Simulation summary

1. TaSi2 (P6_222), O bound to the Si vacancy, oxygen with 1 Si in its first coordination shell: r²SCAN energy quantum of the softest of the three localised oxygen vibrations with the host held fixed 38 meV, O LVM energy (middle of 3 modes, fixed host) 45 meV, highest of the three localised-mode energies of oxygen (frozen host) 73 meV
2. MoSi2 (I4/mmm), O bound to the Mo vacancy, oxygen with 3 Si in its first coordination shell: r²SCAN energy quantum of the softest of the three localised oxygen vibrations with the host held fixed 41 meV, O LVM energy (middle of 3 modes, fixed host) 47 meV, highest of the three localised-mode energies of oxygen (frozen host) 78 meV
3. NbN (P-6m2), O diffusing interstitially, rate-limiting transition state for 3D diffusion, O with 1 N and 2 Nb neighbors: r²SCAN lower O vibrational frequency ħω normal to the jump path in a rigid host lattice 64 meV, energy ħω of the higher of the two O modes transverse to the diffusion path (frozen lattice) 85 meV